compound	symmetry	method	result
Co8IrS8	No. 225	r²SCAN	Co–S nearest-neighbor distance 2.11 angstrom; Ir–S nearest-neighbor distance 2.38 angstrom
Fe2Ni2Cu	C2/m	r²SCAN	ρ × λ (worst axis) 9.44 ×10⁻¹⁶ Ω m²; spin polarisation of the current 71 %